{"formula": "Y2Mn2Ga2B", "sg": "C2/m", "xc": "AM05", "density of states within about 0.2 eV of the Fermi level [states/eV per atom]": 0.638}
{"formula": "BaLaNiSbO6", "sg": "Cm", "xc": "PBEsol", "calculated band gap [eV]": 0.59}
{"formula": "Na3NiO2", "sg": "P42/mnm", "xc": "LDA+SOC", "magnetic moment [μB per atom]": 0.17}
{"formula": "Ni8Al2P", "sg": "Immm", "case": "+1.2% uniaxial strain along [100]", "xc": "r2SCAN", "longest distance from P to its first shell of neighbours [Å]": 2.390, "mean transverse strain [%]": -0.289}